Calculated properties

ScGa3C3 (P-6m2)
functional: PBEsol
density of electronic states g(E) within roughly 0.2 eV on either side of the Fermi level: 0.565 states/eV per atom

InAs (P63/mmc)
functional: PBE
density of electronic states g(E) within roughly 0.2 eV on either side of the Fermi level: 0.429 states/eV per atom
average band velocity magnitude at E_F: 7.370 10⁵ m/s
ΔE relative to the WZ phase: 232.6 meV atom⁻¹

NbVN2 (P3m1)
functional: PBE
density of electronic states g(E) within roughly 0.2 eV on either side of the Fermi level: 0.555 states/eV per atom
average band velocity magnitude at E_F: 2.633 10⁵ m/s

In2AuGaP4 (Pmm2), +1.2% biaxial strain in the (100) plane
functional: PBEsol
density of electronic states g(E) within roughly 0.2 eV on either side of the Fermi level: 0.375 states/eV per atom
strain energy per atom: 2.747 meV atom⁻¹
⟨σ_∥⟩ (tension positive): 1.610 GPa

Ni2CoFe (R-3m), (0001) plane strained biaxially by -0.5%
functional: AM05
density of electronic states g(E) within roughly 0.2 eV on either side of the Fermi level: 1.054 states/eV per atom
average band velocity magnitude at E_F: 3.042 10⁵ m/s
electron spin polarization in an energy window around E_F: -62.73 %
largest atomic spin magnetic moment: 2.336 μ_B
strain energy per atom: 0.831 meV atom⁻¹
⟨σ_∥⟩ (tension positive): -2.456 GPa

MnP-type WP (Pnma), +1.5% biaxial strain in the (001) plane
functional: AM05
density of electronic states g(E) within roughly 0.2 eV on either side of the Fermi level: 0.427 states/eV per atom

Tl2Co3CrSe4 (P-4m2), shear strain of +3.6% between the [110] and [001] directions
functional: LDA
remark: doubtful
density of electronic states g(E) within roughly 0.2 eV on either side of the Fermi level: 0.527 states/eV per atom
electron spin polarization in an energy window around E_F: 39.08 %
largest atomic spin magnetic moment: 2.536 μ_B

NiTiGeSi (Pm), ε_biax = +1.6% in the (001) plane, all other strains zero
functional: PBE
density of electronic states g(E) within roughly 0.2 eV on either side of the Fermi level: 0.628 states/eV per atom
strain energy per atom: 6.247 meV atom⁻¹
⟨σ_∥⟩ (tension positive): 4.089 GPa

AlCuPt (P3m1), lattice fixed to that of CoCuAl
functional: PBEsol
density of electronic states g(E) within roughly 0.2 eV on either side of the Fermi level: 0.442 states/eV per atom
free-carrier plasma energy averaged over all directions: 7.780 eV
in-plane Drude plasma frequency: 7.369 eV
ħω_p,c: 8.544 eV
direction-averaged resistivity scaling figure of merit (ρ_0λ): 7.006 10⁻¹⁶ Ω m²
ρλ figure of merit for basal-plane transport: 7.146 10⁻¹⁶ Ω m²

OsLiO3 (R-3c)
functional: LAK
density of electronic states g(E) within roughly 0.2 eV on either side of the Fermi level: 0.530 states/eV per atom

Ru2TaTi (P4/mmm), lattice fixed to that of TiWRu2
functional: LAK
density of electronic states g(E) within roughly 0.2 eV on either side of the Fermi level: 0.728 states/eV per atom
average band velocity magnitude at E_F: 4.234 10⁵ m/s

NiTi3Si4 (Pm), (100) plane strained biaxially by -4.5%
functional: PBEsol
density of electronic states g(E) within roughly 0.2 eV on either side of the Fermi level: 0.451 states/eV per atom
strain energy per atom: 52.89 meV atom⁻¹
⟨σ_∥⟩ (tension positive): -13.87 GPa

transjordanite (Ni2P)
functional: PBE
density of electronic states g(E) within roughly 0.2 eV on either side of the Fermi level: 0.639 states/eV per atom

GeSb2Se4 (R-3m), ε_biax = +1.5% in the (0001) plane, all other strains zero
functional: PBEsol
remark: doubtful
density of electronic states g(E) within roughly 0.2 eV on either side of the Fermi level: 0.347 states/eV per atom

InNi2Sb (Pmn21), -1.5% uniaxial strain parallel to [010]
functional: PBE
density of electronic states g(E) within roughly 0.2 eV on either side of the Fermi level: 0.367 states/eV per atom

VTa2CN2 (Pm)
functional: WC
density of electronic states g(E) within roughly 0.2 eV on either side of the Fermi level: 0.279 states/eV per atom